DFT results

At the HSE06+D3 level, Cs6Sb2Se7 (P2_1) shows a computed min. direct gap of 2.08 eV, a computed Eg (with SOC) of 2.03 eV, a density ρ of 4.46 g/cc and an energy relative to competing phases of 12 meV/atom.

According to r2SCAN, neodymium oxysulfide (Nd2O2S) (P-3m1) (remark: 4f levels left out) has a computed min. direct gap of 3.85 eV.

At the HSE06 level, BaTmCuS3 (Pnma) (remark: 4f levels left out) shows a computed min. direct gap of 1.80 eV and a computed Eg (with SOC) of 1.79 eV.

According to HSE06, Al2Ge2O7 (C2/c) has a computed min. direct gap of 5.62 eV and a computed Eg (with SOC) of 5.62 eV.

At the HSE06 level, BaBe3O4 (P-62c) shows a computed min. direct gap of 5.97 eV and a computed Eg (with SOC) of 5.87 eV.

According to HSE06, MgHfF6 (R-3) has a computed min. direct gap of 9.91 eV.

According to HSE06, HfTi2O6 (C2/c) has a computed min. direct gap of 4.30 eV, a density ρ of 5.57 g/cc and an energy relative to competing phases of 27 meV/atom.

In experiments on Lu2Te3 (orthorhombic, Fddd), the density is 7.8 g/cm³ (298 K). According to r2SCANh, lutetium(III) telluride (Lu2Te3) (R-3m) has a computed min. direct gap of 2.68 eV, a computed Eg (with SOC) of 1.56 eV, a density ρ of 7.11 g/cc and an energy relative to competing phases of 73 meV/atom.